- gaseous CHFI2, name: fluorodiiodomethane: ωB97M-V//ωB97X-D3(BJ) I-centred 5p character of the orbital holding the additional electron in the structurally relaxed anion 64 %, C-centred 2p character of the orbital holding the additional electron in the structurally relaxed anion 20 %, C-centred 2s character of the orbital holding the additional electron in the structurally relaxed anion 10 %, rms radius of the added electron's orbital at the anion equilibrium geometry 2.3 Å
- gaseous CFCl2I, name: dichlorofluoroiodomethane: ωB97M-V//ωB97X-D3(BJ) I-centred 5p character of the orbital holding the additional electron in the structurally relaxed anion 55 %, C-centred 2p character of the orbital holding the additional electron in the structurally relaxed anion 16 %, C-centred 2s character of the orbital holding the additional electron in the structurally relaxed anion 12 %, Cl-centred 3p character of the orbital holding the additional electron in the structurally relaxed anion 10 %, excess-electron orbital weight outside the occupied free-atom shells (relaxed anion) 4 %, rms radius of the added electron's orbital at the anion equilibrium geometry 2.1 Å
- gaseous CBr3I, name: tribromoiodomethane: ωB97M-V//ωB97X-D3(BJ) I-centred 5p character of the orbital holding the additional electron in the structurally relaxed anion 42 %, C-centred 2p character of the orbital holding the additional electron in the structurally relaxed anion 20 %, Br-centred 4p character of the orbital holding the additional electron in the structurally relaxed anion 19 %, C-centred 2s character of the orbital holding the additional electron in the structurally relaxed anion 15 %, rms radius of the added electron's orbital at the anion equilibrium geometry 2.3 Å
- gaseous SnBrI2, name: bromodiiodotin: ωB97M-V//ωB97X-D3(BJ) I-centred 5p character of the orbital holding the additional electron in the structurally relaxed anion 42 %, Sn-centred 5s character of the orbital holding the additional electron in the structurally relaxed anion 23 %, Sn-centred 5p character of the orbital holding the additional electron in the structurally relaxed anion 21 %, Br-centred 4p character of the orbital holding the additional electron in the structurally relaxed anion 13 %, rms radius of the added electron's orbital at the anion equilibrium geometry 2.6 Å
- gaseous SeHI, name: hydridoiodoselenium: ωB97M-V//ωB97X-D3(BJ) I-centred 5p character of the orbital holding the additional electron in the structurally relaxed anion 51 %, Se-centred 4p character of the orbital holding the additional electron in the structurally relaxed anion 46 %, rms radius of the added electron's orbital at the anion equilibrium geometry 2.3 Å
- gaseous C2F5I, name: pentafluoroiodoethane: ωB97M-V//ωB97X-D3(BJ) I-centred 5p character of the orbital holding the additional electron in the structurally relaxed anion 64 %, C-centred 2p character of the orbital holding the additional electron in the structurally relaxed anion 17 %, C-centred 2s character of the orbital holding the additional electron in the structurally relaxed anion 8 %, F-centred 2p character of the orbital holding the additional electron in the structurally relaxed anion 6 %, rms radius of the added electron's orbital at the anion equilibrium geometry 2.0 Å
- gaseous SiOI2, name: diiodooxosilicon: ωB97M-V//ωB97X-D3(BJ) I-centred 5p character of the orbital holding the additional electron in the structurally relaxed anion 34 %, Si-centred 3s character of the orbital holding the additional electron in the structurally relaxed anion 25 %, Si-centred 3p character of the orbital holding the additional electron in the structurally relaxed anion 20 %, O-centred 2p character of the orbital holding the additional electron in the structurally relaxed anion 15 %, excess-electron orbital weight outside the occupied free-atom shells (relaxed anion) 5 %, rms radius of the added electron's orbital at the anion equilibrium geometry 2.3 Å
- gaseous GeI4, name: germanium tetraiodide: ωB97M-V//ωB97X-D3(BJ) I-centred 5p character of the orbital holding the additional electron in the structurally relaxed anion 67 %, Ge-centred 4s character of the orbital holding the additional electron in the structurally relaxed anion 30 %, rms radius of the added electron's orbital at the anion equilibrium geometry 2.9 Å